Calculated properties

compound & space group & case & theory & theoretical minimum vertical band gap [eV] \\
\hline
Ba2LaSbO6 & R-3 & -1% biaxial strain in the (0001) plane & PBE0@PBE & 6.527 \\